First-principles data

r²SCAN gives MgZr6Al3C8 (space group Pm, monoclinic) a bulk modulus of 197 GPa.
r²SCAN, from the Fermi surface predicts that CaNd2Te8Se2 (space group P-4m2, tetragonal) has a mean plasma frequency of 7.04 eV.
r²SCAN with independent particles and HSE06's gap, where absorption reaches 1 per μm gives GaSe (space group Pnnm, orthorhombic) (remark: by direct transitions alone, 0.33 eV above the indirect gap) a photon energy at which absorption reaches 1 per μm of 2.30 eV.
r²SCAN predicts that Li10Ca9La6Mg4Au16Te15 (space group P4/mmm, tetragonal) has a shear modulus of 25 GPa and a Young's modulus of 65 GPa.
HSE06 gives Rb2NaCaBiSe (space group P4/nmm) a calculated band gap of 1.67 eV.
at 0 K, r²SCAN predicts that ordered Hg0.5Zn0.5I2 (space group I-4, tetragonal) has a largest clamped Pockels coefficient r of 14.74 pm/V, a largest clamped n³r over the permittivity along the field of 15.37 pm/V and a clamped n³r in the best direction of 135.3 pm/V.
r²SCAN+D4 predicts that HgV2O6 (space group C2/m, monoclinic) has a bulk modulus of 70 GPa.
r²SCAN gives Rh5Ir3O12 (space group R3) a density of 9.92 g/cm³, an energy above competing phases of 140 meV/atom and a cohesive energy of 4.88 eV/atom.
r²SCAN predicts that Ta3Ru2 (space group Cmmm, orthorhombic) (no spin) has an energy of formation of -0.34 eV/atom.
r²SCAN predicts that Mn4Al3Si4 (space group I4/mmm, tetragonal) has a density of 5.31 g/cm³, an energy above competing phases of 37 meV/atom, a cohesive energy of 4.14 eV/atom and a states at Fermi level of 0.41 per eV per atom.
r²SCAN+U with independent particles and r²SCAN+U's gap, at long wavelengths predicts that MnSnO3 (space group Pnma) has a long-wave birefringence by independent particles of 0.009 and a long-wave refractive index by independent particles of 2.09.
Boltzmann equation in r²SCAN+U gives WMo2O6 (space group P42/mnm, tetragonal) (temperature: 300) a mean width of the phonons, as a share of their frequency, at 300 K by the Boltzmann equation in r2SCAN+U of 0.84 % and a share of the lattice thermal conductivity that is tunnelling between modes at 300 K by the Boltzmann equation in r2SCAN+U of 1.43 %.
evGW0 from r²SCAN gives BaCaZnTe3 (space group Pnma, orthorhombic) a least direct gap by evGW0 of 2.93 eV.
r²SCAN+rVV10 predicts that Sr7LaBi6Br2 (space group Cm, monoclinic) has a width of the hyperbolic range of photon energy of 0.01 eV, a chroma C* of 3, a lightness L* of 62, a redness a* of -2, a yellowness b* of 2 and a least plasma energy over polarisations of 1.01 eV.
HSE06 predicts that Zn2BeO3 (space group Imm2, orthorhombic) has a calculated band gap of 3.57 eV.
r²SCAN gives La2Si2P5H (space group P21, monoclinic) an energy of formation of -0.84 eV/atom.
r²SCAN gives Ta4CrSi3 (space group I4/mcm, tetragonal) a highest zone-centre line's slope with pressure of 3.25 cm⁻¹ per GPa, a highest zone-centre line's Grüneisen parameter of 1.41, a highest Raman-active line's slope with pressure of 3.25 cm⁻¹ per GPa, a least Grüneisen parameter of a zone-centre line above 50 cm⁻¹ of 0.55, a bulk modulus under hydrostatic pressure of 215 GPa and a highest vibration at Γ, without the longitudinal shift of 494 cm⁻¹.
r²SCAN gives K2NaTeSe2Cl (space group Amm2, orthorhombic) an electronic permittivity by r2SCAN of 4.06.
r²SCAN predicts that Ag2HgGeS4 (space group I-4, tetragonal) has a volume of 23.2 Å³/atom.
r²SCAN gives Co7Ni8Ga (space group Pmm2) a density of 9.18 g/cm³, an energy above competing phases of 21 meV/atom, a cohesive energy of 4.64 eV/atom and a states at Fermi level of 0.77 per eV per atom.
LDA predicts that Na2BaGaAlO2N2 (space group P2/m, monoclinic) has a volume of 13.2 Å³/atom.
HSE06 predicts that CsVN2 (space group Cmce) has a calculated band gap of 1.85 eV.
r²SCAN+rVV10 predicts that SnP2S6 (space group R3, rhombohedral) has an energy of formation of -0.37 eV/atom.
r²SCAN gives Mo3N4 (space group Pnnm, orthorhombic) a volume of 10.8 Å³/atom.
r²SCAN+rVV10 predicts that PtSi2As2 (space group P21/c) has a density of 7.32 g/cm³, a cohesive energy of 4.64 eV/atom and a states at Fermi level of 0.28 per eV per atom.
r²SCAN gives AgIn(SeO4)2 (space group C2/m, monoclinic) a net moment of 0.00 μB/atom.
Boltzmann equation in r²SCAN+U predicts that Cu3O2(BO3) (space group P21/c, monoclinic) (remark: without scattering by spins) has a ratio of the best direction's lattice thermal conductivity to the worst's at 300 K by the Boltzmann equation in r2SCAN+U of 1.60, a lattice thermal conductivity in its worst direction at 300 K by the Boltzmann equation in r2SCAN+U of 3.71 W/(m K) and a mean lattice thermal conductivity in r2SCAN+U at 300 K of 4.90 W/(m K).
r²SCAN+D4 gives GeS (space group Cmcm) a calculated Kane energy of the transition across the least direct gap of 1.97 eV.
r²SCAN gives Na4TeO5 (space group I4) an energy of formation of -1.66 eV/atom.
r²SCAN predicts that In6IrO12 (space group R-3, rhombohedral) has a density of 7.66 g/cm³, an energy above competing phases of 22 meV/atom and a cohesive energy of 4.52 eV/atom.
Boltzmann equation in PET-MAD, on a structure that the potential relaxed and DFT didn't predicts that Al3AsSe3 (space group Cm) (temperature: 300) has a mean lattice thermal conductivity at 300 K by the Boltzmann equation in a learned potential of 12.10 W/(m K), a lattice thermal conductivity in its best direction at 300 K by the Boltzmann equation in a learned potential of 17.42 W/(m K), a lattice thermal conductivity in its worst direction at 300 K by the Boltzmann equation in a learned potential of 8.17 W/(m K), a ratio of the best direction's lattice thermal conductivity to the worst's at 300 K by the Boltzmann equation in a learned potential of 2.13, a mean lattice thermal conductivity with one isotope of each element at 300 K by the Boltzmann equation in a learned potential of 12.81 W/(m K) and a mean width of the phonons, as a share of their frequency, at 300 K by the Boltzmann equation in a learned potential of 0.68 %.
r²SCAN gives CuZn3C2 (space group P3m1, trigonal) a root-mean-square Fermi velocity of 10.26 10⁵ m/s, a plasma frequency along a of 7.51 eV, a plasma frequency along b of 7.51 eV and a plasma frequency along c of 0.72 eV.